Calculations on the Mg-Ag-Au compound Mg₂AgAu₃ (No. 123) with r2SCAN yield an absorption cross section per particle volume (C_abs/V) for a small sphere immersed in water, 400 to 700 nm of 15 μm²/μm³ and an absorption cross section per particle volume (C_abs/V) for a small sphere immersed in water, 700 to 1350 nm of 1.9 μm²/μm³.
Calculations on the Y-Mg-Au compound Y₃MgAu₂ (No. 123) with r2SCAN yield an absorption cross section per particle volume (C_abs/V) for a small sphere immersed in water, 400 to 700 nm of 28 μm²/μm³ and an absorption cross section per particle volume (C_abs/V) for a small sphere immersed in water, 700 to 1350 nm of 7.1 μm²/μm³.
With r2SCAN+rVV10, we obtain for Mg2InSb2 (P-3m1) an absorption cross section per particle volume (C_abs/V) for a small sphere immersed in water, 400 to 700 nm of 8.6 μm²/μm³ and an absorption cross section per particle volume (C_abs/V) for a small sphere immersed in water, 700 to 1350 nm of 5.6 μm²/μm³.
With r2SCAN, we obtain for Cu8AgAl4 (Pmm2) an absorption cross section per particle volume (C_abs/V) for a small sphere immersed in water, 400 to 700 nm of 15 μm²/μm³ and an absorption cross section per particle volume (C_abs/V) for a small sphere immersed in water, 700 to 1350 nm of 3.6 μm²/μm³.
With r2SCAN, we obtain for SrPF (No. 63) an absorption cross section per particle volume (C_abs/V) for a small sphere immersed in water, 400 to 700 nm of 17 μm²/μm³ and an absorption cross section per particle volume (C_abs/V) for a small sphere immersed in water, 700 to 1350 nm of 7.3 μm²/μm³.
With r2SCAN, we obtain for the Ba-Ir-Sn compound BaIrSn (No. 14) an absorption cross section per particle volume (C_abs/V) for a small sphere immersed in water, 400 to 700 nm of 19 μm²/μm³ and an absorption cross section per particle volume (C_abs/V) for a small sphere immersed in water, 700 to 1350 nm of 7.0 μm²/μm³.
Calculations on the Mg-Au compound Mg₃Au₄ (No. 139) with r2SCAN yield an absorption cross section per particle volume (C_abs/V) for a small sphere immersed in water, 400 to 700 nm of 13 μm²/μm³ and an absorption cross section per particle volume (C_abs/V) for a small sphere immersed in water, 700 to 1350 nm of 2.0 μm²/μm³.
Calculations on NiMnSe2 (P4/mmm) with r2SCAN+rVV10 yield an absorption cross section per particle volume (C_abs/V) for a small sphere immersed in water, 400 to 700 nm of 13 μm²/μm³ and an absorption cross section per particle volume (C_abs/V) for a small sphere immersed in water, 700 to 1350 nm of 3.0 μm²/μm³.
Calculations on the Ca-In-Ga compound CaIn₂Ga₄ (No. 63) with r2SCAN yield an absorption cross section per particle volume (C_abs/V) for a small sphere immersed in water, 400 to 700 nm of 9.9 μm²/μm³ and an absorption cross section per particle volume (C_abs/V) for a small sphere immersed in water, 700 to 1350 nm of 3.2 μm²/μm³.
Calculations on ScRhPtCu (Pmmm) with r2SCAN yield an absorption cross section per particle volume (C_abs/V) for a small sphere immersed in water, 400 to 700 nm of 10 μm²/μm³ and an absorption cross section per particle volume (C_abs/V) for a small sphere immersed in water, 700 to 1350 nm of 4.4 μm²/μm³.
With r2SCAN, we obtain for the Hf-Nb-Cu-Sn compound HfNbCu₂Sn₄ (No. 99) an absorption cross section per particle volume (C_abs/V) for a small sphere immersed in water, 400 to 700 nm of 11 μm²/μm³ and an absorption cross section per particle volume (C_abs/V) for a small sphere immersed in water, 700 to 1350 nm of 3.2 μm²/μm³.
Calculations on the Mg-Cu-Ga compound Mg₃Cu₄Ga₄ (No. 71) with r2SCAN yield an absorption cross section per particle volume (C_abs/V) for a small sphere immersed in water, 400 to 700 nm of 12 μm²/μm³ and an absorption cross section per particle volume (C_abs/V) for a small sphere immersed in water, 700 to 1350 nm of 2.6 μm²/μm³.